Simulation summary

According to hybrid DFT (HSE06), SrZnAl2O5 (C2) has a computed E$_{gap}$ of 4.41 eV.